Calculated properties

Within r2SCAN+rVV10//rev-vdW-DF2, CHCCCH* → CHCCC* + H* on Al/Ru-terminated RuAl(110) (remark: not checked against measurements; the slab's lower magnetic state isn't used) is found to have a reaction energy at infinite separation of the adsorbed species of -0.03 eV.

Within ωB97M-V//ωB97X-D3(BJ), an intermediate of the gas-phase protolysis Ru(CH3)Cp(CO)2 + CH3OH → Ru(CH3O)Cp(CO)2 + CH4 (singlet, in which the incoming O or N is bound to a CO's carbon) (remark: not checked against measurements) is found to have a relative enthalpy at 298 K (vs. separated reactants) of 41.5 kJ/mol.

Within r²SCAN, the Hf–vacancy complex (Hf_{Al}–v_{O}) in rhombohedral lanthanum aluminate (R-3c) (in its lowest form at each charge) (remark: not checked against measurements) is found to have an acceptor ionization energy (0/-) of 4.30 eV.

An F atom (bonded to C) of intact adsorbed CF on 1 ML H(fcc)/Ru(0001) (coverage 0.99 per nm²) was studied in PBEsol ΔSCF on r2SCAN+rVV10 geometries (remark: not checked against measurements; at best metastable, as a reacted form is lower; a bond of the surface opens), where its F 1s BE shift (after adding the work function of the surface without adsorbates, reference: F attached to H in HF vapor) equals -3.26 eV.

Within ωB97M-V/C-PCM//B3LYP-D4, H2O2/F⁻ oxidation of the Ge-Ge bond in GeH(GeH3)2-GeH3, a cluster model of germanium, in water (3 further explicit waters, etchant at 1 mol/L, its parts already together, one-step oxidation) (remark: this method missed its lab check; ωB97M-V's barriers for Ge and SiGe are far above those from measured etch rates) is found to have a Δ‡G at 25 °C (greatest increase from the reactants or any preceding local minimum) of 158.8 kJ/mol and a log10 of the Eyring rate constant per bond (s⁻¹) at 25 °C and 1 M preassociated etchant of -15.0.

Within HSE, the Ga–Mg complex (Ga_{Al}–Mg_{Al}) in alpha-alumina (R-3c) (charge +2, spin 3/2, about C1 symmetry) is found to have a net unpaired spin on all aluminum atoms combined of -0.06 electrons, a net unpaired spin on all gallium atoms combined of 0.00 electrons, a net unpaired spin on all magnesium atoms combined of 0.00 electrons and a net unpaired spin on all oxygen atoms combined of 3.06 electrons.

the H2F3⁻-induced splitting of the Si–N bond of the water-solvated silicon nitride cluster Si(OH)3-NHSi(OH)3 (3 further explicit waters, etchant at 1 mol/L, associative path) was studied in ωB97M-V/C-PCM//B3LYP-D4 (remark: this method missed its lab check; the change with temperature is unreliable; ωB97M-V's Si-N barriers are far below those from measured etch rates), where its log10 of the reaction rate per bond in 1/s from the Eyring equation at 80 °C with 1 M etchant equals 5.0.

Within HSE, the O–Sn complex (O_{As}–Sn_{Ga}) in gallium arsenide (charge +1, spin 1/2, about C3v symmetry, nucleus: Ga with 4 As at 2.45 to 2.46 Å, 8.11 Å from the atom with the most spin, mean of 3 alike) (remark: this charge is never the stable one; the isotropic part lacks core polarization) is found to have a gallium-69 hyperfine parameter along the principal axis of weakest coupling of 9.02 MHz, a middle principal value of A(⁶⁹Ga) by magnitude of 9.35 MHz and a ⁶⁹Ga principal hyperfine coupling constant (largest in magnitude) of 13.7 MHz.

Within ωB97M-V//ωB97X-D3(BJ), the gas-phase ion-pair formation e⁻ + Ti(OMe)4(SMe2) → Ti(OMe)4⁻ + Me2S⁺ + e⁻ (remark: not checked against measurements) is found to have a thermochemical threshold at 0 K of 8.38 eV.

A C atom (bonded to O and 2 C; one of 2 alike) of intact adsorbed 2,2,6,6-tetramethyl-3,5-heptanedione (enol) on adsorbate-free Cu(111) (coverage 0.67 per nm²) was studied in r2SCAN on r2SCAN+rVV10 geometries, where its ground-state Bader charge of C equals 0.80 e, its Bader charge on core-ionised C, counting the hole's positive charge equals -0.37 e, its extra electrons in the adsorbate's Bader volumes with the core hole relative to the ground state (overestimate of charge transfer) equals 0.95 and its range (max − min) of C 1s shifts over like atoms in the initial-state approximation equals 0.09 eV.

The ligand transfer F* + BCl3 → Cl* + BFCl2, which hands Cl to a top Ga atom (originally bonded to 5 F; already with 2 Cl in place of as many F) on 5-coordinated surface site of GaF3 (01-12) (2.01 nm² cell) was studied in HSE06-D3(BJ)//r2SCAN+rVV10 (remark: not checked against measurements), where its E_ads before reaction (negative = bound) equals -1.11 eV.

Within binary-encounter-Bethe (BEB) theory on G0W0 levels//ωB97X-D3(BJ), gaseous HfCl2(OEt) (name: dichloro(ethoxo)hafnium) (remark: not checked against measurements) is found to have a total electron impact ionisation cross-section at 50 eV of 18.0 Å², a total electron impact ionisation cross-section at 70 eV of 18.9 Å², a total electron impact ionisation cross-section at 100 eV of 18.2 Å², a total electron impact ionisation cross-section at 200 eV of 14.4 Å², a total electron impact ionisation cross-section at 500 eV of 8.37 Å² and a total electron impact ionisation cross-section at 1000 eV of 5.06 Å².

O bound to the Ta vacancy in trigonal tantalum hemicarbide (P-3m1) (O next to 5 Ta and 1 C, host C displaced off the lattice sites) was studied in r²SCAN, where its energy quantum of the softest of the three localised oxygen vibrations with the host held fixed equals 54 meV, its energy quantum of the second-highest of the three localised oxygen vibrations with the host held fixed equals 55 meV and its highest of the three localised-mode energies of oxygen (frozen host) equals 57 meV.

Within r²SCAN, an O vacancy close to the o-Hf0.5Zr0.5O2(100)/a-Al2O3 heterointerface (2.3 Å into the amorphous Al2O3 from interface 1, at a site bonded to 3 Al) (remark: one site in one model; a lower structure may be missing; the same calculation in HSE06 missed its lab check) is found to have an effective correlation energy U for defect charge q = +1 of -0.78 eV.

A C atom (bonded to H and 2 C, and to Rh of the surface; one of 3 alike) of intact adsorbed Pt(MeCp)Me3 on adsorbate-free Rh(111) (coverage 1.01 per nm²) was studied in r2SCAN ΔSCF on r2SCAN+rVV10 geometries (remark: not checked against measurements; partly dissociated, with a bond stretched by over 18%), where its core-level C 1s binding-energy shift (relative to C bonded to H, 2 C and Pt in gaseous Pt(MeCp)Me3, a mean over 3 such atoms, after adding the adsorbate-free surface's work function) equals -1.28 eV, its initial-state part of the C 1s shift (relative to C bonded to H, 2 C and Pt in gaseous Pt(MeCp)Me3, a mean over 3 such atoms, after adding the adsorbate-free surface's work function) equals 1.16 eV and its final-state (screening) part of the C 1s shift (relative to C bonded to H, 2 C and Pt in gaseous Pt(MeCp)Me3, a mean over 3 such atoms, after adding the adsorbate-free surface's work function) equals -2.44 eV.

WF6 adsorbed on bare 4H-SiC(11-20) (coverage 0.93 per nm², intact) was studied in r2SCAN+rVV10 (remark: partly dissociated, with a bond stretched by over 18%; the gap nearly closes, so it's sensitive to the cell and method; at best metastable, as a reacted form is lower in r2SCAN+rVV10), where its net Bader charge of the adsorbate equals -0.85 e and its ΔE_vac on adsorption equals 0.24 eV.

Within PBEsol on r2SCAN geometries, an additional tantalum atom in the amorphous Hf41Si11N48 matrix (relaxed from the largest voids, mean over sites) (remark: the same calculation in r2SCAN missed its lab check; a learned potential made the glass; other atoms move most in some hops; single hops understate the barrier to diffusion) is found to have a lowest single-hop migration barrier of 1.55 eV and a solution energy at the transition state of the lowest-barrier hop (bulk Ta reference) of 1.78 eV.

Pd diffusion via vacancies in cubic cobalt disilicide (Fm-3m) (starting from Pd on Si's site and a vacancy of Si, whose lowest pair has Pd moved to Co's site) was studied in r²SCAN (remark: this method missed its lab check; a structure wasn't relaxed in its final electronic state; an upper bound), where its activation energy of diffusion at a fixed vacancy concentration equals 0.91 eV.

the 180° ferroelectric domain wall parallel to (110) in the polar orthorhombic (Pca2_1) phase of Hf0.75Zr0.25O2 (a twin that exchanges a and b, by the operation (b,-a,-c), cations ordered with one Zr in each 12-atom cell) was studied in HSE06 on r2SCAN+rVV10 geometries (remark: not checked against measurements; the cell's two walls differ), where its EDW equals 504.8 mJ/m² and its Eb for whole-wall migration by one step, oxygen staying within its cation tetrahedron equals 93.3 mJ/m².

Within DD-RSH-CAM, an interstitial Ta atom in cristobalite-like germanium diselenide (I-42d) is found to have a nearest-neighbor Ta-Se distance (charge state +3) of 2.53 Å, a nearest-neighbor Ta-Se distance (charge state +2) of 2.45 Å, a nearest-neighbor Ta-Se distance (charge state +1) of 2.47 Å, a nearest-neighbor Ta-Se distance (charge state 0) of 2.49 Å, a nearest-neighbor Ta-Se distance (charge state -2) of 2.52 Å and a nearest-neighbor Ta-Se distance (charge state -3) of 2.51 Å.

Within rev-vdW-DF2, the band of the umbrella of CH3 bonded to Si (3 modes per cell) at the reacting site before the step O-SiMe3* + Sn(NMe2)4 → O-Sn(NMe2)3* + SiMe3(NMe2) (earlier: SiMe3(NMe2) binds at O-H and loses NMe2 as HNMe2) on α-cristobalite SiO2(101) with a single-silanol density of 4.9 nm⁻² (1.6 nm² cell) (remark: not checked against measurements) is found to have an out-of-plane IR intensity per cell of 16 km/mol.

The band of the scissor of NH2 bonded to Si (4 modes per cell) at the reacting site before the step N-H* + Hf(NMe2)4 → N-Hf(NMe2)3* + HNMe2 on β-Si3N4(10-10) with 4.5 NH2 and 4.5 NH per nm² (1.3 nm² cell) was studied in GGA-PBEsol (remark: such values missed their lab check in r2SCAN+rVV10), where its intensity-weighted band centre (harmonic) equals 1517 cm-1.

The recoil ejection of Br from the surface of surface formed when 8.5 Br atoms per nm² are added to clean Si(100) with p(2×2) dimer buckling (kick along the outward normal to the Br atom, which has 1 Br-Si bond to the surface and is outermost, 1.18 nm² cell at 0 K, one trajectory after a recoil of 3.668 eV, the departing fragment being the kicked atoms with any ligands that hung on them, less any that have broken away) was studied in r2SCAN molecular dynamics, where its backward pull on the departing fragment at 356.63 fs equals -0.27 eV/Å and its backward pull on the departing fragment at 436.13 fs equals -0.01 eV/Å.

Within RPBE//rev-vdW-DF2, Si3H8* → SiH3SiHSiH3* + H* on the Ni-terminated δ-Ni2Si(100) surface (b < a < c setting) with 5.7 Cl/nm² preadsorbed (1.05 nm² cell) is found to have a reverse barrier height, Eb,rev, from products at infinite separation on the surface of 0.68 eV, a transition-state energy relative to the gas-phase reactant of 0.30 eV and a TS energy shift, covered minus clean surface, gas-referenced of 2.23 eV.